DFT-r2SCAN gives O bound to the N vacancy in WN (#221) (O next to 4 W) a net Bader charge of oxygen of -1.26 e and a volume of the O atom's Bader basin of 10.2 Å³.

DD-PBE0 on HSE06 geometries predicts that a carbon-on-nitrogen substitution next to interstitial hydrogen in BN (#216) (charge -1, spin 1/2, about Cs symmetry, nucleus: N with 4 B at 1.55 to 1.57 Å, 2.54 Å from the atom with the most spin) (remark: this charge is never the stable one) has an isotropic hyperfine parameter A_iso of ¹⁴N of 9.31 MHz, a nitrogen-14 anisotropic hyperfine parameter (A∥ − a)/2 of 0.60 MHz, a quadrupolar coupling constant CQ for nitrogen-14 of -0.14 MHz and a Voronoi spin population of the atom of 0.016 electrons.

HSE06-D3(BJ)//r²SCAN+rVV10 gives the etch step (*Si)(*SiH)Si(OH)2 + H2O(g) + H2O(g) → (*Si)Si(OH)3 + *SiH2 + H2O(g) (H2O breaking the Si-Si chain bond, with a second H2O as the proton's relay; once the site has reacted with 1 H2O) on H-terminated Si(110) (one H per surface Si atom) (1.25 nm² cell) (remark: its k-points omit Γ, so the gap may be too wide) a calculated thin-slab energy gap before the reaction step, taking surface states into account of 2.48 eV, a highest occupied level of the slab relative to the vacuum level before reaction of -5.43 eV, a slab LUMO energy vs. vacuum before the reaction step of -2.95 eV, a calculated energy gap Eg of the thin slab with its surface states at the transition state of 2.33 eV, a calculated thin-slab band gap including surface states after the reaction step and removal of any gaseous product of 2.48 eV and a highest occupied eigenvalue of the reacted slab, referenced to the vacuum level, with no gas-phase products present of -5.25 eV.

HSE06 on r²SCAN geometries predicts that an O atom (bonded to 1 In and 2 Ga; 2.79 Å from the defect) at interstitial H (charge -1; as H on metal; nearest metals Ga at 1.7 Å, In at 1.9 Å, Ga at 3.1 Å, Ga at 3.2 Å and In at 3.2 Å) in amorphous oxide of In and Ga in the atomic ratio 1:2 (remark: such values missed their lab check; a learned potential made the glass; usually not the lowest form at this charge; includes a lasting rearrangement of the glass) has a ¹⁷O quadrupolar coupling constant C_Q of 5.89 MHz.

binary-encounter-Bethe (BEB) theory on G0W0 levels//ωB97X-D3(BJ) predicts that gaseous AlCl3(OH2) (name: aquatrichloroaluminium) (remark: not checked against measurements) has an electron kinetic energy at the ionisation cross-section peak (E_peak) of 69 eV.

PBE0-D3(BJ)/SMD//B3LYP-D4 gives the aqueous cleavage of the Si-Si bond of Si(SiH3)(OH)2-SiH3 (a cluster model of silicon) by OH⁻ (no further explicit waters, etchant at 1 mol/L, associative path) (remark: this method missed its lab check; with so few waters the barrier may be far off) an activation free energy at 25 °C (largest rise from the reactants or any earlier minimum) of 58.6 kJ mol⁻¹ and a log10(k_Eyring/s⁻¹) per bond at 25 °C with 1 mol/L etchant of 2.5.

LAK ΔSCF on r²SCAN geometries predicts that a Zn atom (neighbours O at 1.87, 1.92, 1.97 and 2.30 Å; nearest metal Ga at 2.87 Å; 2.61 Å from the defect) at an O vacancy (charge +2; the missing O was bonded to 2 Ga and 1 Zn; nearest metals Ga at 1.9 Å, Zn at 2.6 Å, Ga at 2.6 Å, Ga at 3.3 Å and Zn at 3.4 Å) in amorphous In-Ga-Zn oxide (In:Ga:Zn = 1:3:2) (remark: not checked against measurements; a learned potential made the glass; without the cell's charged background, about 0.2 eV higher per unit of positive charge) has a ΔBE(Zn 2p) relative to the Zn mean in the defect-free film of 0.01 eV.

HSE06 on r²SCAN geometries gives an O atom (bonded to 1 In and 2 Zn at 1.90 to 2.13 Å) in amorphous oxide of In and Zn in the atomic ratio 1:1 (defect-free, quenched sample 6) (remark: such values missed their lab check; a learned potential made the glass) a ¹⁷O quadrupolar coupling constant C_Q of 2.09 MHz.